Simulation summary

[GGA-PBEsol] Ta2NbAl9 (Fmmm), +1.6% uniaxial strain along [001]: density of states within about 0.4 eV of the Fermi energy = 0.187 states/eV per atom, E(ε) − E(0) = 3.659 meV/atom, uniaxial stress (tension positive) = 4.527 GPa
[GLLB-SC] tetragonal ordered Si₀.₅Ge₀.₅ (I4̄m2), -1.6% (001) biaxial strain: conduction-band effective mass = 0.27 m₀
[GGA-PBEsol] trigonal CMoSiW (P3m1): Debye temperature ΘD from the average sound velocity = 570.6 K
[GGA-PBE] rhombohedral As₅In₇P₂ (R3m): mean atomic volume = 28.7 Å³/atom
[PBE0@PBE] orthorhombic CdSSe₄ (Pmn2₁): calculated electronic band gap = 2.12 eV
[GGA-PBE] monoclinic CoGeNiSi (Pm): density of states within about 0.2 eV of the Fermi energy = 0.381 states/eV per atom
[GGA-PBEsol] rhombohedral B₂GeO₆Pb (R3̄): elastic stiffness constant C13 = 93.74 GPa, elastic stiffness constant C33 = 134.7 GPa, elastic stiffness constant C44 = 42.32 GPa, VRH Poisson's ratio = 0.311, polycrystalline longitudinal elastic wave velocity vl = 5.930 km/s, isotropic aggregate VS = 3.106 km/s
[r2SCAN meta-GGA] InGa2SbAs2 (P3m1) (remark: doubtful): density of states within about 0.2 eV of the Fermi energy = 0.013 states/eV per atom
[MACE-MPA-0 (machine-learned potential)] hexagonal Cl₃CsCu (P6₃/mmc): E_f = -1.22 eV/atom
[vdW-DF] InGaNAs (R3m): lowest zone-centre optic mode frequency (negative when imaginary) = 56.13 cm⁻¹
[PET-MAD-S 1.6 (machine-learned potential)] Mg3GaC (Pm-3m): bulk elastic modulus = 72 GPa
[r2SCAN meta-GGA] trigonal CrMo₂N₆Zr₃ (P3m1) (remark: not the ground state): density of states within about 0.4 eV of the Fermi energy = 0.361 states/eV per atom, spin polarization P close to the Fermi level = 7.91 %, max. atomic spin moment ms = 2.192 μB
[GGA-PBE] rhombohedral As₅Br₄ClSr₁₀ (R3̄m): calculated Eg (direct) = 1.255 eV
[optB88-vdW] Pt2TaSi (Pmc21): density of states within about 0.2 eV of the Fermi energy = 0.500 states/eV per atom
[CHGNet 0.3.0 (machine-learned potential)] trigonal ordered Ge₀.₆₂₅Si₀.₃₇₅ (P3m1), -2.4% [112̄0] uniaxial strain (remark: without LO-TO splitting): highest Γ-point phonon frequency = 410 cm⁻¹
[MACE-MPA-0+D3(BJ) (machine-learned potential)] trigonal Al₅InSb₆ (P31m), +1.2% (101̄0) biaxial strain: mean atomic volume = 30.2 Å³/atom
[DFT-LDA] rhombohedral ordered In₀.₂Ga₀.₈N (R3m), -1.5% (0001) biaxial strain: directionally averaged hole effective mass (harmonic mean) = 0.479 m₀, E(ε) − E(0) = 7.116 meV/atom, average in-plane normal stress (+ tensile, − compressive) = -6.357 GPa
[DFT-LDA] tetragonal HfO₆Pb₂Zr (P4/mmm) (remark: doubtful): conduction-band effective mass = 0.26 m₀
[PET-OMat-S (machine-learned potential)] trigonal EuGeN₂ (P3m1), -2% (0001) biaxial strain: mean atomic volume = 16.0 Å³/atom
[GGA-PBEsol] InAlBN3 (P3m1): calculated electronic band gap = 1.05 eV
[revTPSS] Ca2TiNbO6 (P4/mmm) (remark: doubtful): density of states within about 0.2 eV of the Fermi energy = 0.193 states/eV per atom
[PET-OMAD-S (machine-learned potential)] trigonal ordered Cd₀.₅Zn₀.₅S (P3m1), +2% [112̄0] uniaxial strain: mean atomic volume = 22.0 Å³/atom
[LAK] cubic Cu₂Mg (Fd3̄m): density of states within about 0.2 eV of the Fermi energy = 0.410 states/eV per atom
[GGA-PBEsol] PtNi3Ge4 (Cmmm), at 2 GPa: longest center-to-vertex distance in the Pt coordination polyhedron = 3.062 Å, relative volume variation = -1.246 %